Computed values

MoCp(CO)2 adsorbed on Mo(111) | rev-vdW-DF2 | shortest bond from adsorbate Mo to surface Mo 2.64 angstrom | minimum bond length from adsorbed-species carbon to surface molybdenum 2.07 angstrom | minimum bond length from adsorbed-species oxygen to surface molybdenum 2.19 angstrom | maximum Mo–C bond distance in the adsorbate 2.44 angstrom | longest intra-adsorbate C-C bond length 1.51 angstrom | carbon–oxygen bond length in the adsorbate 1.32 angstrom